Computed values

HSE12+SOC run on Sr4Bi2O (space group I4/mmm) finished: highest zone-centre vibration of the computed cell = 276.4 cm⁻¹